Simulation summary

A nanosheet of BiAsSe2Te was studied in GGA-PBE (remark: doubtful), where its ionization potential equals 5.6 eV.
Within GGA-PBEsol, a sheet of BiVBr6 is found to have an ionization potential of 5.5 eV.
Within LDA, a nanosheet of BiSbGa2Te6 (+6% equibiaxial in-plane strain) (remark: doubtful) is found to have an ionization potential of 5.3 eV.
A nanosheet of ScTeCl (uniaxial strain of -1% parallel to the shortest primitive vector) was studied in r2SCAN+rVV10, where its ionization potential equals 7.3 eV.
A nanosheet of WMoTe4 was studied in GGA-PBE, where its ionization potential equals 4.8 eV.
A nanosheet of TeMoO6 was studied in GGA-PBEsol (remark: doubtful), where its ionization potential equals 8.0 eV.
A nanosheet of germanium selenide was studied in HSE, where its ionization potential equals 4.8 eV.
A sheet of GeSb2Te4 was studied in GGA-PBEsol (remark: doubtful), where its ionization potential equals 5.1 eV.